Simulation summary

With DFT-r2SCAN, we obtain for Cu3AsSe2S2 (space group Fmm2) an elastic stiffness constant C11 of 117 GPa, an elastic stiffness constant C12 of 37.6 GPa, an elastic stiffness constant C13 of 59.6 GPa, an elastic stiffness constant C22 of 130 GPa, an elastic stiffness constant C23 of 62.5 GPa and an elastic stiffness constant C33 of 99.0 GPa.

Calculations on Zr₄PSe₅ (space group C2/m, No. 12) with DFT-r2SCAN yield an elastic stiffness constant C44 of 50.3 GPa, an elastic stiffness constant C55 of 31.0 GPa, an elastic stiffness constant C66 of 41.9 GPa, an elastic stiffness constant C15 of 4.7 GPa, an elastic stiffness constant C25 of -10.0 GPa and an elastic stiffness constant C35 of -10.5 GPa.